First-principles data

hexagonal niobium ditelluride [P-6m2, hexagonal], free-standing 2D crystal, thickness 1 layer | r²SCAN+D3(BJ) | average nearest-neighbor distance: 2.804 angstrom | thickness t measured between outermost atomic centres: 3.646 angstrom | lattice parameter along the a axis: 3.691 angstrom
Zr2TiZn3, (101) film, about 12 Å thick ({310} on the underlying cubic axes), with Mg for the outermost Zn | DFT-PBEsol | average nearest-neighbor distance: 2.774 angstrom | thickness t measured between outermost atomic centres: 12.28 angstrom | separation between a replacement atom and the closest atom in the rest of the thin film: 2.956 angstrom
rhombohedral Rh3In4(0001) surface [R-3m, rhombohedral], 7.2-Å-thick slab | DFT-r2SCAN | average nearest-neighbor distance: 2.731 angstrom | geometric slab thickness excluding atomic radii: 5.550 angstrom | minimum atomic pair distance r_min: 2.697 angstrom
orthorhombic Sc3GaAlN5(010) surface [Imm2, orthorhombic], 6.6-Å-thick slab | DFT-HSE06 | average nearest-neighbor distance: 2.120 angstrom | geometric slab thickness excluding atomic radii: 4.462 angstrom | minimum atomic pair distance r_min: 2.052 angstrom
tetragonal Ti2TaFe(110) surface [P4/mmm, tetragonal], 8.4-Å-thick slab | DFT-r2SCAN | average nearest-neighbor distance: 2.519 angstrom | geometric slab thickness excluding atomic radii: 6.299 angstrom | minimum atomic pair distance r_min: 2.387 angstrom
LiAuS2 [C2/m], (100) surface, 13.4 Å film | DFT-HSE06 | average nearest-neighbor distance: 2.389 angstrom | geometric slab thickness excluding atomic radii: 11.82 angstrom
tetragonal NbAu4(110) surface [I4/m, tetragonal], 4.5-Å-thick slab | DFT-r2SCAN | average nearest-neighbor distance: 2.757 angstrom | geometric slab thickness excluding atomic radii: 3.386 angstrom | minimum atomic pair distance r_min: 2.742 angstrom
ThCrS3 [Pnma], (100) surface, 7.1 Å film | DFT-PBEsol (remark: not the ground state) | average nearest-neighbor distance: 2.439 angstrom | geometric slab thickness excluding atomic radii: 6.298 angstrom | minimum atomic pair distance r_min: 2.332 angstrom
orthorhombic InGaAs2(010) surface [Amm2, orthorhombic], 8.2-Å-thick slab | DFT-PBEsol | average nearest-neighbor distance: 2.596 angstrom | geometric slab thickness excluding atomic radii: 5.800 angstrom | minimum atomic pair distance r_min: 2.443 angstrom
Mg2Si3O8 [C2/m], (110) surface, 4.7 Å film | DFT-HSE06 | average nearest-neighbor distance: 1.682 angstrom | geometric slab thickness excluding atomic radii: 4.872 angstrom | minimum atomic pair distance r_min: 1.566 angstrom
monoclinic RhAg2F8(100) surface [C2/m, monoclinic], 4.8-Å-thick slab | DFT-PBEsol | average nearest-neighbor distance: 1.988 angstrom | geometric slab thickness excluding atomic radii: 2.723 angstrom | minimum atomic pair distance r_min: 1.828 angstrom
tetragonal Nb5S4(101) surface [I4/m, tetragonal], 6.2-Å-thick slab | DFT-r2SCAN | average nearest-neighbor distance: 2.473 angstrom | geometric slab thickness excluding atomic radii: 4.959 angstrom | minimum atomic pair distance r_min: 2.402 angstrom